Calculated properties

bulk Janus 3R-MoSSe, nanosheet, number of layers: 5 | PBE+D3(BJ) (remark: doubtful) | electron work function 3.6 eV
CaB6 (calcium hexaboride) (Pm-3m), (110)-oriented surface, 14.7 Å thin film | GGA-PBE | electron work function 5.1 eV [expt.: CaB6 (Pm-3m): work function = 2.86 eV (thermionic emitter)]
CSnZr2 MAX phase, (11-20)-oriented surface, 6.7 Å thin film | GGA-PBE | electron work function 3.2 eV
lanthanum antimonide (La2Sb) (I4/mmm), (100)-oriented surface, 7.0 Å thin film | GGA-PBE | electron work function 2.8 eV
ZrCuSiAs (P4/nmm), (100) surface, 7.3 Å film | optB88-vdW | electron work function 4.6 eV
body-centered cubic niobium, (001)-oriented surface, 11.6 Å thin film | GGA-PBE | electron work function 3.6 eV [expt.: work function = 4.02 eV (bcc, single crystal, (001) face)]
Zr4CuHg intermetallic (P4/mmm), (101)-oriented surface, 6.2 Å thin film | GGA-PBE | electron work function 3.4 eV
palladium boride (Pd3B) (Pnma), (001)-oriented surface, 4.8 Å thin film | GGA-PBEsol | electron work function 5.0 eV
TaNbAsP (Imm2), (100) surface, 5.0 Å film | GGA-PBEsol | electron work function 4.7 eV
CoRu (Cmcm), (001) surface, 5.9 Å film | GGA-PBEsol | electron work function 5.2 eV
magnesium cadmium zinc oxide (MgCdZnO3) (P21/m), (100)-oriented surface, 5.5 Å thin film | GGA-PBEsol | electron work function 4.1 eV
hafnium zirconium nitride (HfZrN2) (I41/amd), (001)-oriented surface, 4.6 Å thin film | GGA-PBEsol | electron work function 2.8 eV
Th2Cu intermetallic (I4/mcm), (101)-oriented surface, 4.4 Å thin film | r2SCAN+D3(BJ) | electron work function 3.1 eV
Ni4GeSi, (010) film, about 10 Å thick (on the ordered crystal's own axes) | GGA-PBE | electron work function 4.3 eV
NiZnInSb (P3m1), (11-20) surface, 4.2 Å film | DFT-LDA | electron work function 4.6 eV
CaBi2 intermetallic, (001) slab, roughly 9 Å in thickness, outermost Ca sites occupied by Sr | GGA-PBEsol | electron work function 3.2 eV